Computed values

Crystal	Symmetry	Functional	Plasma frequency ωp [eV]	Root-mean-square Fermi velocity [×10⁵ m/s]	ρ·λ [×10⁻¹⁶ Ω m²]	Minimum plasma frequency [eV]	Maximum plasma frequency [eV]	Product of bulk resistivity and mean free path (ρ0λ) along the optimal axis [×10⁻¹⁶ Ω m²]
Ni3Nb(PO4)4	Pm, #6	r2SCAN+U	0.29	0.80	538	0.06	0.35	339
Sc2Zr5Al	Amm2, #38	r²SCAN	2.02	1.82	24.1	1.93	2.10	23.0
MgCoSn	P4/nmm, #129	r²SCAN	2.83	3.83	24.9	2.15	3.12	21.3
TiPt	Cmcm, #63	r²SCAN	3.04	4.87	27.6	1.75	4.11	16.3
CeIr2B2C	I4/mmm	r²SCAN	2.11	2.98	37.1	1.87	2.23	33.6
Cs3Ag2InF9	P-3m1, #164	r²SCAN	0.76	1.51	139	0.52	0.85	115
Ca3Cu2Sn3	C2/m, #12	r²SCAN	3.81	6.61	23.9	2.75	4.87	15.9
V2FePd5	Pbam, #55	r²SCAN	3.09	2.83	19.6	2.89	3.34	16.1
DyIrSi	Pnma	r²SCAN	2.80	4.01	26.5	2.34	3.20	19.9
Sr2RhPd4Sn3	P-4m2, #115	r²SCAN	4.17	4.51	13.6	2.84	4.69	11.2
LaNi	Cmcm, #63	r²SCAN	4.43	4.72	12.3	3.25	5.27	9.07
Nb3Ir2Pt	P4/mmm, #123	r²SCAN	6.77	5.92	6.80	6.01	7.12	6.10
AmIrIn	P-62m	r²SCAN	1.62	1.72	35.1	1.60	1.64	33.8
Zr5C4N	R-3m, #166	r²SCAN	4.06	6.92	22.7	3.19	4.44	19.7
Ti3CoIr2GaAl2	Amm2	r²SCAN	1.41	1.77	47.4	1.32	1.46	44.6
Y2Pd3AgGa4	P-4m2, #115	r²SCAN	5.02	5.98	12.3	3.26	5.70	9.58
SrMg3Ir2	P6/mmm	r²SCAN	3.51	4.62	21.4	2.19	5.23	11.1
Pd5ZnAl4	P4/mmm, #123	r²SCAN	7.43	9.78	8.87	7.17	7.55	8.43
Mg4GaSn	C2/m, #12	r²SCAN	7.35	10.6	10.4	7.07	7.67	9.72
YNi2In3	P6/mmm, #191	r²SCAN	4.98	6.06	12.7	4.93	5.07	12.2
Ca4Mg3Zn2	C2/m, #12	r²SCAN	3.79	4.89	17.8	2.98	4.59	14.0
Ba3Ni4Ga2	C2/m, #12	r²SCAN	2.80	3.30	22.4	1.52	3.68	14.3
La2SnSe5	Pbam, #55	r2SCAN+rVV10	0.65	2.98	375	0.52	0.72	306
HfRh5Ge	P4/mmm, #123	r²SCAN	4.80	4.35	10.1	4.74	4.83	9.95
Cu3SeCl2	Cc, #9	r²SCAN	1.94	2.16	30.0	1.67	2.29	21.4
Ca2Zn5Al3	P-4m2, #115	r²SCAN	5.93	8.22	11.9	5.50	6.14	10.9
NpRh3Zn2	P-3m1, #164	r²SCAN	3.54	4.04	17.5	3.45	3.71	15.2
Ni3GaTe2	P63/mmc, #194	r2SCAN+rVV10	4.02	4.29	14.4	1.62	4.79	10.2
Y6GaS4	Cmcm	r²SCAN	2.41	3.25	30.4	1.88	2.72	26.5
LaYPt10	Pmmm, #47	r²SCAN	4.82	5.01	11.1	4.16	5.90	7.49
La2FeIr4Ge3	P-4m2, #115	r²SCAN	2.07	2.45	30.7	1.37	2.34	25.1
HfRhSi	Pnma, #62	r²SCAN	2.96	2.87	16.7	2.59	3.24	14.4